Compound, Symmetry, System, Theory, Remark, Result
a-Al2O3 (7.2 OH/nm²), -, "surface O atom (bonded to H and Al, and to Al of the adsorbate; 0.1 Å below the adsorbate-free surface's top heavy atom) beside intact adsorbed AlMe3, adsorption density 0.90 nm⁻²", r²SCAN on r²SCAN+rVV10 geometries, "one small patch, and a learned potential made the glass; the surface is metastable, as it has a lower form; at best metastable, as a reacted form is lower; a bond of the surface opens", "Bader charge on O in the ground state -1.53 e; Bader charge on core-ionised O, counting the hole's positive charge -0.92 e"
"Ir(111), with a quarter layer of O in fcc hollows (2×2)", -, "O atom (bonded to H and O; donating an H bond to O) of intact adsorbed H2O2, coverage 0.98 per nm²", r²SCAN on r²SCAN+rVV10 geometries, "at best metastable, as a reacted form is lower", "Bader charge on O in the ground state -0.61 e; Bader charge on core-ionised O, counting the hole's positive charge -0.51 e; number of electrons gained by the adsorbate on core-hole formation from Bader analysis, which overestimates the charge transfer 0.78"
α-cristobalite SiO2(101) slab with a surface F density of 4.9 atoms/nm², -, "O atom (bonded to O and Si of the surface) of adsorbed atomic O, adsorption density 0.61 nm⁻²", r²SCAN on r²SCAN+rVV10 geometries, "a bond of the surface opens; less sure, as electrons probably drifted into a level that the hole pulls down", "Bader charge on core-ionised O, counting the hole's positive charge -0.44 e; number of electrons gained by the adsorbate on core-hole formation from Bader analysis, which overestimates the charge transfer 0.64"
β-gallium oxide, C2/m, "native O interstitial adjacent to a native O interstitial (O(i)–O(i)), charge +2, on the O site with 3 Ga at 1.84 to 1.94 Å, atom: O with 2 O at 1.42 to 1.44 Å, part of the defect", r2SCAN, -, ground-state Bader charge of O -0.13 e
monoclinic zirconia, P2_1/c, "Zr-site Cd (Cd(Zr)), defect charge of -2", r2SCAN, -, "mean Bader charge per atom for 2 O atoms lying 2.2 Å from the defect center -1.26 e; Bader effective charge of an individual O atom at a distance of 2.3 Å from the defect center -1.32 e; O Bader charge averaged over 3 atoms of the type with the lower signed value among 2 types 2.4 Å from the defect center -1.33 e; O QTAIM charge (single atom, 2.4 Å from the defect centre, higher-valued of 2 site types there) -1.27 e; Bader effective charge of an individual Zr atom at a distance of 3.3 Å from the defect center 2.65 e; mean Bader charge per atom for 2 Zr atoms lying 3.4 Å from the defect center 2.65 e"
hydroxylated m-HfO2(-111) with terminal and bridging OH coverages of 2.3 and 2.3 nm⁻², -, "O atom (bonded to C, and to Hf of the surface; one of 2 alike) of intact adsorbed tricarbonyl(1,3-cyclohexadiene)ruthenium, adsorption density 0.76 nm⁻²", r²SCAN on r²SCAN+rVV10 geometries, -, "Bader charge on O in the ground state -1.21 e; Bader charge on core-ionised O, counting the hole's positive charge -0.74 e; number of electrons gained by the adsorbate on core-hole formation from Bader analysis, which overestimates the charge transfer 0.10; highest minus lowest initial-state O 1s core-level shift (CLS) among like atoms 0.11 eV"
IGZO (InGaZnO4), P2/m, "O vacancy adjacent to Zn-site Li (V(O)–Li(Zn)), Ga and Zn ordered in rows, charge -1, on the O site with 1 Zn at 1.98 Å and 3 In at 2.15 to 2.17 Å, atom: O with 2 Ga at 1.86 to 2.10 Å, 1 Li at 1.92 Å and 1 Zn at 1.95 Å, 1.9 Å from the defect", r2SCAN, the vacancy's electrons may be shared out unevenly, ground-state Bader charge of O -1.34 e; shift in the QTAIM atomic charge of O from its value in the defect-free crystal -0.04 e
O(2×2)/Ru(0001) surface with hcp-site O at 1/4 ML coverage, -, "O atom (in Cl3OW; bonded to W) of reacted WOCl4 (split into Cl3OW (on O and Ru) and Cl (on Ru)), adsorption density 0.99 nm⁻²", r²SCAN on r²SCAN+rVV10 geometries, other products may be lower, "Bader charge on O in the ground state -0.81 e; Bader charge on core-ionised O, counting the hole's positive charge -0.58 e; number of electrons gained by the adsorbate on core-hole formation from Bader analysis, which overestimates the charge transfer 0.85"